Simulation summary

Within r2SCAN+U, MnOF (P4₁2₁2, no. 92) is found to have a formation energy per atom of -2.38 eV per atom.
La2Ni17 (R-3m) was studied in r2SCAN, where its theoretical energy band gap equals 0.00 eV.
LiCuCr₂Se₄ (R3m, no. 160) was studied in r2SCAN+rVV10, where its net spin moment equals 0.75 μB per atom.
Within r2SCAN, Ir10Pd4P5 (P4/mmm) (no spin) is found to have a formation energy per atom of -0.32 eV per atom.
Within r2SCAN+rVV10, Ni₂Te (R3̄m, no. 166) is found to have a volume per atom of 17.4 Å3/atom.
MoSb2O6 (Fmm2) was studied in r2SCANh, where its theoretical smallest direct gap equals 3.24 eV, its theoretical E_g^SOC equals 3.10 eV, its theoretical density equals 5.56 g cm⁻³ and its formation energy with respect to competing phases equals 8 meV atom⁻¹.
Within r2SCAN, Na₂AgTl (Cmcm, no. 63) is found to have a theoretical density of 5.80 g cm⁻³, a formation energy with respect to competing phases of 66 meV atom⁻¹, a cohesive energy of 1.83 eV per atom and a total DOS at the Fermi energy of 0.40 per eV per atom.
MgAl2O4 (Cmcm) was studied in r2SCAN, where its G-modulus equals 134.3 GPa and its Young's modulus E equals 334 GPa. Experimentally, MgAl2O4 (Fd-3m) has a shear modulus of 108 GPa. Experimentally, MgAl2O4 (spinel, Fd-3m) has a Young's modulus of 238 GPa (ceramic, 298 K).